{"formula": "WSeTe", "case": "two-dimensional crystal", "xc": "HSE06@PBE", "theoretical smallest direct gap [eV]": 1.628}